Calculated properties

| compound | symmetry | case | experiment | functional | result |
|---|---|---|---|---|---|
| ZrPtGe | F-43m | at 3 GPa | - | PET-OMAD-S (machine-learned potential) | mean lattice thermal conductivity at 300 K 15.33 W/(m K); mean lattice thermal conductivity at 300 K with a single isotope of each element 15.92 W/(m K) |
| GaBAs₂ | No. 160 | uniaxial ε_[0001] = +3%, ε_⊥ = 0 | - | hybrid DFT (HSE06) | calculated smallest direct gap 0.929 eV |
| CsRbO₆Br₂ | No. 160 | - | - | DFT-PBEsol | electron effective mass 0.82 electron masses |
| α-Ta | - | -0.75% biaxial strain parallel to (001) | unstrained Ta (Im-3m): resistivity = 13.5 μΩ cm (298 K), electron–phonon coupling constant = 0.73 (tunnelling); unstrained Ta (body-centered cubic, Im-3m): resistivity = 13.5 μΩ cm (293 K) | DFT-PBEsol | resistivity from phonons at 300 K (in the basal plane) 12.10 μΩ cm; resistivity from phonons at 300 K (along c) 12.52 μΩ cm; electron-phonon coupling constant λ 0.935; electrons' mean free path at 300 K 3.749 nm |
| CsCl-type CaTl | No. 221 | - | - | DFT-PBEsol | bulk modulus 37 GPa |
| Al₃N₂P | No. 156 | - | - | DFT-PBE | density of states within about 0.2 eV of the Fermi level 0.110 states/eV per atom |
| B32 LiAl | - | uniaxial [110] strain of -2% | - | DFT (r2SCAN) | electron-phonon coupling constant λ 0.229; electrons' mean free path at 300 K 15.10 nm |
| hexagonal La₂O₃ | - | uniaxial [11-20] strain of -0.5% | unstrained La2O3 (P-3m1): band gap = 5.5 eV | HSE06@PBE | calculated band gap 5.72 eV |
| KTaO₃ | No. 221 | -3.6% biaxial strain parallel to (001) | unstrained KTaO3 (perovskite, Pm-3m): electron mass = 0.8 m_e (density-of-states, Seebeck coefficient) | SCAN | electron effective mass 0.40 electron masses |
| NaNCS | No. 160 | - | - | DFT (r2SCAN) | calculated smallest direct gap 4.736 eV |
| YNi₂P₂ | No. 139 | - | - | LAK | density of states within about 0.2 eV of the Fermi level 0.284 states/eV per atom |
| Al3In | Pm-3m | - | - | DFT-PBE | formation energy 0.15 eV per atom |